According to r2SCAN, an In atom (bonded to 5 O; 3.50 Å from the defect) at interstitial H (charge +1; as a hydroxyl; nearest metals Zn at 2.5 Å, Zn at 2.5 Å, In at 2.8 Å, Zn at 3.4 Å and In at 3.5 Å) in InGaZnO4 (amorphous, low density, 5.53 g/cm³) (remark: not checked against measurements; a learned potential made the glass; without the cell's charged background, about 0.2 eV higher per unit of positive charge; with the core hole its sign may differ) has an initial-state ΔBE(In 1s) vs. the In mean in the defect-free film of 0.06 eV and an initial-state In 1s core-level binding energy shift relative to the same atom in the defect-free structure of 0.03 eV. At the r²SCAN+rVV10 level, the reaction MoCl5 → MoCl4* + Cl* (dissociative adsorption) on adsorbate-free α-Al2O3(0001) surface (surface cell area 1.37 nm²) (remark: this method missed its lab check on barriers; a lower path may exist; the saddle covers only part of the step) shows a reaction barrier referenced to the starting point of the path of 0.17 eV and a TS energy vs. separated reactants of -2.89 eV. At the r²SCAN+rVV10//rev-vdW-DF2 level, CH3NCO(a) → CH3N(a) + CO(a) on the ruthenium (10-11) surface (remark: the same calculation in rev-vdW-DF2 missed its lab check) shows an E_TS − E_IS, with the adsorbed reactant as initial state of 0.42 eV and a transition-state energy relative to the gas-phase reactant of -2.00 eV. At the r²SCAN + defect scattering theory level, the point defect C_i in cubic intermetallic Al2La (space group Fd-3m, no. 227) (remark: not checked against measurements) shows a specific residual resistivity (dilute limit) of 34.5 μΩ cm per at.%. According to r2SCAN, Cl-for-Ru substitution at the Σ9 (221)[1-10] STGB of CsCl-type RuAl (substitutional at a Ru site 0.9 Å from the GB plane, one solute per 0.80 nm²) (remark: not checked against measurements; the solute relaxes over 1 Å off that site) has a segregation energy relative to a substitutional site in bulk RuAl (negative = favorable segregation) of -1.84 eV. According to HSE06 ΔSCF on r²SCAN+rVV10 geometries, an F atom (bonded to Al of the surface; accepting an H bond from N) of reacted XeF2 (split into Xe (with no bond to the surface), F (with no bond to the surface) and F (on Al)) on (0001) face of AlN with three quarters of its outermost aluminum atoms bound to NH2 and the remainder to NH3 (areal coverage of 1.00 per square nanometer) (remark: not checked against measurements; the slab has an unscreened polarization field; other products may be lower) has a F 1s XPS chemical shift referenced to the F atom bonded to Xe in the free XeF2 molecule of -2.56 eV. At the rev-vdW-DF2//r²SCAN+rVV10 level, the W(110) surface carrying 4.7 adsorbed oxygen atoms per nm², with no termination before adsorption (surface unit cell of 0.85 nm²) (remark: r2SCAN+rVV10 missed its lab check on level shifts) shows a work function of 5.08 eV and a work function change relative to the unmodified surface of 0.08 eV. According to RPBE on rescaled r²SCAN geometries, a free-standing 0.45 nm diameter [100] nanowire of Al (space group Fm-3m) (4 atoms per repeat, 300 K, current along the wire) (remark: not checked against measurements; run without spin, though it may be magnetic) has a ballistic Landauer conductance at μ − E_F = -0.2 eV of 3.99 G₀, a ballistic Landauer conductance at μ − E_F = -0.1 eV of 4.00 G₀, a ballistic Landauer conductance at μ − E_F = +0.1 eV of 4.00 G₀ and a ballistic Landauer conductance at μ − E_F = +0.2 eV of 3.95 G₀. At the HSE06 level, the point defect Ag_Ge in rhombohedral GeTe (remark: this method missed its lab check) shows a most positive stable charge of 0.00 e and a minimum stable charge q_min of -1 e. At the detailed balance with unit sticking on optB88-vdW//rev-vdW-DF2 level, SiH2Cl2 on the silicon-terminated PtSi(011) surface, Miller index referred to axes b < a < c (remark: the same calculation in rev-vdW-DF2 missed its lab check on binding energies) shows a lg(k_des/s⁻¹) at T = 200 °C of 11.3, a lg(k_des/s⁻¹) at T = 300 °C of 12.0 and a lg(k_des/s⁻¹) at T = 400 °C of 12.4. At the PBEsol level, the band of the Si-O stretch of OH bonded to Si (mixed with the motion of the slab's own bonds; bend of OH bonded to Si; the lower in wavenumber of 2 such; one mode per cell) at the reacting site after the step O-H* + SiH3(NiPr2) → O-SiH3* + HNiPr2 on a-SiO2 surface at a coverage of 4.1 OH/nm² (1.5 nm² supercell) (remark: one small patch, and a learned potential made the glass; the product may have lower forms) shows an average length of the bonds undergoing the stretching vibration of 1.643 Å. At the scalar-relativistic PBE0 level, an isolated pair of neutral Kr and Ru atoms (lowest electronic state found, relative to the separate atoms) (remark: not checked against measurements) shows an interaction energy ΔE_int at 2.4 Å of 0.795 eV, an interaction energy ΔE_int at 2.6 Å of 0.389 eV, an interaction energy ΔE_int at 2.8 Å of 0.196 eV, an interaction energy ΔE_int at 3 Å of 0.100 eV and an interaction energy ΔE_int at 3.25 Å of 0.041 eV. At the CCSD(T)//ωB97X-D3(BJ) level, the polar dissociation of an isolated MoI2 molecule to MoI⁺ and I⁻ by electron impact (remark: not checked against measurements) shows a thermochemical reaction threshold ΔE(0 K) of 7.38 eV. At the r²SCAN+rVV10//rev-vdW-DF2 level, the reaction Ti(N(CH3)2)4* → Ti(N(CH3)2)3* + N(CH3)2* on Al-terminated γ-TiAl(110) (remark: the same calculation in rev-vdW-DF2 missed its lab check; the slab's lower magnetic state isn't used) shows an E_TS − E_IS, with the adsorbed reactant as initial state of 0.10 eV and a transition-state energy relative to the gas-phase reactant of -1.66 eV. According to ωB97M-V//ωB97X-D3(BJ), gaseous Ir(CO)2⁺ (cation of: dicarbonyliridium) (remark: a ground state's spin is unsure; the ion may have a lower form) has a lowest-energy spin multiplicity of 1. At the LDA on r²SCAN+rVV10 geometries level, an Al_Zr–V_O pair at the 180° domain wall lying in the (010) plane of the polar o-phase (Pca2₁) of ZrO2 (with tetragonal displacements inverted across the wall and no slip of the polar layers, giving local Pbca order, defect associate of charge +1 occupying (0, 0, 0) and (0.25, -0.25, 0.25) in reduced coordinates of the nonpolar parent, 3-fold coordinated oxygen site, 54 Å² of wall per associate) (remark: not checked against measurements; uncorrected for its images' field, which can attract the wall) shows a binding energy of the defect to the domain wall, positive for attraction of -0.004 eV and an abs(E_domain 1 − E_domain 2) of the defect of 0.001 eV.